First-principles data

## PtAg2F6 (space group P-3m1, #164)
PET-MAD-S 1.6 (machine-learned potential) results
cell volume per atom: 12.8 Å³/atom

## TaPb2ScO6 (space group P4/mmm, #123)
r2SCAN results
remark: doubtful
electron effective mass m*: 0.47 m_e